interstitial O near the interface of SiO2 on Si3N4, 5.5 Å into the amorphous SiO2 from interface 1, bonded to 2 Si at charge 0, bonded to 2 Si at charge -2
functional: HISS
remark: one site in one model; shallow levels aren't counted; the defect moves or rebonds away from this site; its depth differs with its charge
stable charge state q at EF = EV (amorphous Si3N4): 0.00 e
defect charge state with the Fermi level at the conduction band edge of amorphous Si3N4: -2 e